Task: estimate the PBEsol result for InGa4P2As3 (space group I-4m2, #119).
Answer: elastic constant C13 52.14 GPa, elastic constant C33 111.0 GPa, elastic constant C44 53.77 GPa, Poisson's ratio (Hill average) 0.253, Vickers hardness (empirical estimate) 6.368 GPa and longitudinal speed of sound in a polycrystal 5.058 km/s

Q: What does PBEsol give for Ga2Al3As3Sb2 (space group I-4m2, #119)?
A: The elastic constant C13 is 46.19 GPa, the elastic constant C33 is 94.79 GPa, the elastic constant C44 is 43.15 GPa, the Poisson's ratio (Hill average) is 0.265, the Vickers hardness (empirical estimate) is 5.238 GPa and the longitudinal speed of sound in a polycrystal is 4.897 km/s.

Q: What does PBEsol give for WCo4Al (space group P-3m1, #164)?
A: The elastic constant C13 is 163.7 GPa, the elastic constant C33 is 439.6 GPa, the elastic constant C44 is 67.37 GPa, the largest spin moment on one atom is 0.599 μB, the Poisson's ratio (Hill average) is 0.326 and the longitudinal speed of sound in a polycrystal is 6.048 km/s.

Q: What does PBEsol give for CaCoNiGe2 (space group I-4m2, #119)?
A: The elastic constant C13 is 79.45 GPa, the elastic constant C33 is 160.1 GPa, the elastic constant C44 is 62.87 GPa, the largest spin moment on one atom is 0.545 μB, the Poisson's ratio (Hill average) is 0.277 and the longitudinal speed of sound in a polycrystal is 5.196 km/s.

Task: estimate the PBEsol result for BaPdGe2 (space group R-3m, #166).
Answer: elastic constant C13 41.38 GPa, elastic constant C33 87.93 GPa, elastic constant C44 39.16 GPa, Poisson's ratio (Hill average) 0.335, longitudinal speed of sound in a polycrystal 3.830 km/s and transverse speed of sound in a polycrystal 1.907 km/s

Q: What does PBEsol give for IrCo4Pt (space group P-3m1, #164)?
A: The elastic constant C13 is 133.3 GPa, the elastic constant C33 is 451.7 GPa, the elastic constant C44 is 106.8 GPa, the largest spin moment on one atom is 1.811 μB, the Poisson's ratio (Hill average) is 0.281 and the longitudinal speed of sound in a polycrystal is 5.536 km/s.

Task: estimate the PBEsol result for TiCo5Al4 (space group P4/mmm).
Answer: elastic constant C13 136.4 GPa, elastic constant C33 314.4 GPa, elastic constant C44 128.8 GPa, largest spin moment on one atom 0.205 μB, Poisson's ratio (Hill average) 0.286 and longitudinal speed of sound in a polycrystal 7.037 km/s

Task: estimate the PBEsol result for ZrTiPt2Si2 (space group R3m, #160).
Answer: elastic constant C13 116.9 GPa, elastic constant C33 281.9 GPa, elastic constant C44 62.14 GPa, Poisson's ratio (Hill average) 0.322, longitudinal speed of sound in a polycrystal 5.374 km/s and transverse speed of sound in a polycrystal 2.753 km/s

Q: What does PBEsol give for BaLa3 (space group R-3m, #166)?
A: The elastic constant C13 is 6.43 GPa, the elastic constant C33 is 45.92 GPa, the elastic constant C44 is 11.10 GPa, the Poisson's ratio (Hill average) is 0.224, the longitudinal speed of sound in a polycrystal is 2.519 km/s and the transverse speed of sound in a polycrystal is 1.502 km/s.

Q: What does PBEsol give for ZrCrAlC (space group P-6m2, #187)?
A: The elastic constant C13 is 87.04 GPa, the elastic constant C33 is 252.5 GPa, the elastic constant C44 is 96.64 GPa, the largest spin moment on one atom is 1.201 μB, the Poisson's ratio (Hill average) is 0.230 and the longitudinal speed of sound in a polycrystal is 6.559 km/s.

Q: What does PBEsol give for Fe6GaSi (space group P4/mmm, #123)?
A: The elastic constant C13 is 187.5 GPa, the elastic constant C33 is 265.2 GPa, the elastic constant C44 is 161.9 GPa, the largest spin moment on one atom is 2.541 μB and the Poisson's ratio (Hill average) is 0.310.

Task: estimate the PBEsol result for WCo2Ni (space group I4/mmm, #139).
Answer: elastic constant C13 239.3 GPa, elastic constant C33 416.2 GPa, elastic constant C44 176.9 GPa, Poisson's ratio (Hill average) 0.301, longitudinal speed of sound in a polycrystal 6.007 km/s and transverse speed of sound in a polycrystal 3.202 km/s

Task: estimate the PBEsol result for Ir2RhCo3 (space group P3m1, #156).
Answer: elastic constant C13 148.9 GPa, elastic constant C33 511.4 GPa, elastic constant C44 128.8 GPa, largest spin moment on one atom 1.769 μB, Poisson's ratio (Hill average) 0.266 and longitudinal speed of sound in a polycrystal 5.790 km/s

Q: What does PBEsol give for ScZrP2 (space group R-3m, #166)?
A: The elastic constant C13 is 90.30 GPa, the elastic constant C33 is 190.2 GPa, the elastic constant C44 is 104.0 GPa, the Poisson's ratio (Hill average) is 0.247, the longitudinal speed of sound in a polycrystal is 7.015 km/s and the transverse speed of sound in a polycrystal is 4.068 km/s.

Q: What does PBEsol give for TiAu3Zn3 (space group R-3, #148)?
A: The elastic constant C13 is 103.0 GPa, the elastic constant C33 is 200.6 GPa, the elastic constant C44 is 41.32 GPa, the largest spin moment on one atom is 0.302 μB, the Poisson's ratio (Hill average) is 0.360 and the longitudinal speed of sound in a polycrystal is 3.916 km/s.

Task: estimate the PBEsol result for FeCo3Ni8 (space group P-31m).
Answer: elastic constant C13 128.8 GPa, elastic constant C33 435.1 GPa, elastic constant C44 92.00 GPa, largest spin moment on one atom 2.724 μB, Poisson's ratio (Hill average) 0.297 and longitudinal speed of sound in a polycrystal 6.370 km/s

Q: What does PBEsol give for CaPtAl2 (space group R3m, #160)?
A: The elastic constant C13 is 30.30 GPa, the elastic constant C33 is 80.47 GPa, the elastic constant C44 is 33.57 GPa, the Poisson's ratio (Hill average) is 0.245, the longitudinal speed of sound in a polycrystal is 4.718 km/s and the transverse speed of sound in a polycrystal is 2.741 km/s.

Task: estimate the PBEsol result for PtPd4Ni4 (space group I4/mmm).
Answer: elastic constant C13 185.5 GPa, elastic constant C33 267.2 GPa, elastic constant C44 116.1 GPa, largest spin moment on one atom 0.797 μB, Poisson's ratio (Hill average) 0.335 and longitudinal speed of sound in a polycrystal 5.154 km/s

Task: estimate the PBEsol result for MgY2CrB (space group P4/mmm, #123).
Answer: elastic constant C13 32.93 GPa, elastic constant C33 159.2 GPa, elastic constant C44 34.69 GPa, largest spin moment on one atom 2.100 μB, Poisson's ratio (Hill average) 0.247 and longitudinal speed of sound in a polycrystal 5.495 km/s

Task: estimate the PBEsol result for TaMn4Al3 (space group P4/mmm, #123).
Answer: elastic constant C13 135.4 GPa, elastic constant C33 259.4 GPa, elastic constant C44 99.05 GPa, largest spin moment on one atom 1.997 μB, Poisson's ratio (Hill average) 0.301 and longitudinal speed of sound in a polycrystal 6.104 km/s

Q: What does PBEsol give for Hf2TaNi (space group P4/mmm, #123)?
A: The elastic constant C13 is 148.4 GPa, the elastic constant C33 is 167.4 GPa, the elastic constant C44 is 77.81 GPa, the Poisson's ratio (Hill average) is 0.365, the longitudinal speed of sound in a polycrystal is 3.958 km/s and the transverse speed of sound in a polycrystal is 1.827 km/s.

Task: estimate the PBEsol result for Zr2NbIn (space group P4/mmm, #123).
Answer: elastic constant C13 92.02 GPa, elastic constant C33 141.4 GPa, elastic constant C44 59.16 GPa, Poisson's ratio (Hill average) 0.325, longitudinal speed of sound in a polycrystal 4.729 km/s and transverse speed of sound in a polycrystal 2.409 km/s

Task: estimate the PBEsol result for CsRbCaCl4 (space group I4mm, #107).
Answer: elastic constant C13 9.89 GPa, elastic constant C33 39.88 GPa, elastic constant C44 3.65 GPa, Poisson's ratio (Hill average) 0.327, longitudinal speed of sound in a polycrystal 3.305 km/s and transverse speed of sound in a polycrystal 1.676 km/s

Task: estimate the PBEsol result for CaPdMnGe2 (space group I-4m2, #119).
Answer: elastic constant C13 69.80 GPa, elastic constant C33 155.3 GPa, elastic constant C44 44.35 GPa, largest spin moment on one atom 3.002 μB, Poisson's ratio (Hill average) 0.305 and longitudinal speed of sound in a polycrystal 4.580 km/s